DFT results

PBE predicts that Cr6SiS in Pm-3 has a shear modulus of 123 GPa and a Young's modulus of 316 GPa. r2SCAN predicts that CsCl-type HfCo has a shear modulus of 86 GPa and a Young's modulus of 216 GPa.